Q: What does transition-state theory on HSE06-D3(BJ)//r2SCAN+rVV10 give for the reaction AsH2C(CH3)3(g) → AsHC(CH3)3* + H* (dissociative adsorption) at two bonded surface atoms (bare Si and bare Si) on H/Si(110) surface, H-covered everywhere but the reaction site (1.25 nm² supercell) (remark: r2SCAN+rVV10 missed its lab check on barriers)?
A: The log10 of the rate coefficient in s⁻¹ for crossing the barrier out of the adsorbed state at 400 °C is 8.8, the log10 of the rate coefficient in s⁻¹ for crossing the barrier out of the adsorbed state at 600 °C is 9.8, the log10 of the rate coefficient in s⁻¹ for crossing the barrier out of the adsorbed state at 800 °C is 10.4 and the log10 of the rate coefficient in s⁻¹ for crossing the barrier out of the adsorbed state at 1000 °C is 10.9.

Q: What does transition-state theory on RPBE//r2SCAN+rVV10 give for the reaction O-SiH(NMe2)2* → O-SiH(NMeCH2)* + HNMe2 (hydrogen transfer between ligands; following O-H* + SiH(NMe2)3 → O-SiH(NMe2)2* + HNMe2; the grafted Si is bonded to one O of the surface) on amorphous SiO2 with 4.1 OH per nm² (1.45 nm² cell) (remark: not checked against measurements; one patch of a glass that a learned potential made; the products lie above the transition state)?
A: The base-10 logarithm of the barrier-crossing rate constant in s⁻¹ at 100 °C is -17.0, the base-10 logarithm of the barrier-crossing rate constant in s⁻¹ at 200 °C is -10.6, the base-10 logarithm of the barrier-crossing rate constant in s⁻¹ at 300 °C is -6.4 and the base-10 logarithm of the barrier-crossing rate constant in s⁻¹ at 400 °C is -3.4.

Q: What does transition-state theory on HSE06-D3(BJ)//r2SCAN+rVV10 give for the etch step (*Ge)2GeCl2 → the surface without it + GeCl2(g) (GeCl2 leaving; once the site has reacted with 1 HCl) on Ge(100)-(2×1), with one Cl on each dimer atom (1.28 nm² cell) (remark: r2SCAN+rVV10 missed its lab check on barriers; a lower path may exist; includes the strain of a crowded layer; the products lie above the transition state)?
A: The log10 of the first-order rate constant k (s⁻¹) for crossing the barrier at 25 °C is -12.1, the log10 of the first-order rate constant k (s⁻¹) for crossing the barrier at 250 °C is -0.6 and the log10 of the first-order rate constant k (s⁻¹) for crossing the barrier at 600 °C is 5.5.

Q: What does transition-state theory on rev-vdW-DF2//r2SCAN+rVV10 give for the reaction O-H* + O-GaMe2* → (O)2GaMe* + CH4 (later ligand exchange; following O-H* + GaMe3 → O-GaMe2* + CH4; the grafted Ga is bonded to one O and one OH of the surface) on hydroxyl-covered β-Ga<sub>2</sub>O<sub>3</sub>(010) surface bearing 5.8 terminal and 5.8 bridging OH groups nm⁻² (1.37 nm² supercell) (remark: r2SCAN+rVV10 missed its lab check on barriers)?
A: The base-10 logarithm of the barrier-crossing rate constant in s⁻¹ at 100 °C is 4.8, the base-10 logarithm of the barrier-crossing rate constant in s⁻¹ at 200 °C is 6.7, the base-10 logarithm of the barrier-crossing rate constant in s⁻¹ at 300 °C is 7.9 and the base-10 logarithm of the barrier-crossing rate constant in s⁻¹ at 400 °C is 8.8.

Q: What does transition-state theory on RPBE//r2SCAN+rVV10 give for the reaction I* + H* → HI(g) (recombinative desorption) at two bonded surface atoms (Ge-I and Ge-H) on otherwise H-covered Si(110) (1.25 nm² cell) (remark: r2SCAN+rVV10 missed its lab check on barriers; the products lie above the transition state)?
A: The base-10 logarithm of the barrier-crossing rate constant in s⁻¹ at 400 °C is 0.7, the base-10 logarithm of the barrier-crossing rate constant in s⁻¹ at 600 °C is 3.7, the base-10 logarithm of the barrier-crossing rate constant in s⁻¹ at 800 °C is 5.5 and the base-10 logarithm of the barrier-crossing rate constant in s⁻¹ at 1000 °C is 6.8.

Task: estimate the transition-state theory on RPBE//r2SCAN+rVV10 result for the reaction N-H* + AlEt3 → N-AlEt2* + C2H6 (first ligand exchange) on β-Si3N4(0001) with 6.0 NH2 and 6.0 NH per nm² (1.50 nm² cell) (remark: r2SCAN+rVV10 missed its lab check on barriers).
Answer: log10 of the rate coefficient in s⁻¹ for crossing the barrier out of the adsorbed state at 100 °C -2.2, log10 of the rate coefficient in s⁻¹ for crossing the barrier out of the adsorbed state at 200 °C 1.0, log10 of the rate coefficient in s⁻¹ for crossing the barrier out of the adsorbed state at 300 °C 3.0 and log10 of the rate coefficient in s⁻¹ for crossing the barrier out of the adsorbed state at 400 °C 4.4

Task: estimate the transition-state theory on rev-vdW-DF2//r2SCAN+rVV10 result for the etch step *RhBr + *Br → RhBr2(g) (the Rh is an adatom, and takes Br from the terrace) on Rh(111) with 4.0 Br per nm² on its terrace (0.99 nm² cell) (remark: not checked against measurements; a higher saddle may lie on the way; another form of the site takes a further ligand with no barrier; its electronic state is in doubt; r2SCAN+rVV10's magnetism here may be an artefact; the products lie above the transition state).
Answer: log10 of the first-order rate constant k (s⁻¹) for crossing the barrier at 25 °C 10.3, log10 of the first-order rate constant k (s⁻¹) for crossing the barrier at 250 °C 11.2 and log10 of the first-order rate constant k (s⁻¹) for crossing the barrier at 600 °C 11.6

Q: What does transition-state theory on RPBE//r2SCAN+rVV10 give for the reaction CH3* + H* → CH4(g) (recombinative desorption) at a threefold atom at the trench's edge and the dimer atom that it bears (Ga-CH3 and As-H) on otherwise clean GaAs(001)-β2(2×4) surface (2.55 nm² supercell) (remark: r2SCAN+rVV10 missed its lab check on barriers; a higher saddle may lie on the way; the surface rearranged as it relaxed)?
A: The base-10 logarithm of the barrier-crossing rate constant in s⁻¹ at 400 °C is 1.4, the base-10 logarithm of the barrier-crossing rate constant in s⁻¹ at 550 °C is 3.5 and the base-10 logarithm of the barrier-crossing rate constant in s⁻¹ at 700 °C is 5.1.

Task: estimate the transition-state theory on RPBE//r2SCAN+rVV10 result for the reaction C (adatom) + Si (top layer) → C (top layer) + Si (adatom) (an adatom's exchange into the top layer) on clean Si(001)-2×1, strained by −3.0% in its plane (2.22 nm² cell) (remark: not checked against measurements).
Answer: base-10 logarithm of the barrier-crossing rate constant in s⁻¹ at 400 °C 5.9, base-10 logarithm of the barrier-crossing rate constant in s⁻¹ at 600 °C 7.6, base-10 logarithm of the barrier-crossing rate constant in s⁻¹ at 800 °C 8.6 and base-10 logarithm of the barrier-crossing rate constant in s⁻¹ at 1000 °C 9.3